Computed values

| Crystal | Case | Functional | Remark | Result |
|---|---|---|---|---|
| the gas-phase dissociative ionization e⁻ + MoH2Cl2 → MoH2Cl + Cl⁺ + 2 e⁻ | - | ωB97M-V//ωB97X-D3(BJ) | not checked against measurements | thermochemical threshold at 0 K 16.93 eV |
| amorphous Al2O3 with 7.2 OH per nm² | reaction SiMe2(NMe2)2 → SiMe2(NMe2)* + NMe2* (SiMe2(NMe2)2 = bis(dimethylamino)dimethylsilane), 1.11 nm² cell | r2SCAN+rVV10 | this method missed its lab check on barriers; one patch of a glass that a learned potential made; other bonds change too; the saddle covers only part of the step; the slab has a lower form | activation energy E<sub>a</sub> referenced to the adsorbed state 1.68 eV; energy of the transition state with respect to the separated reactants 0.27 eV |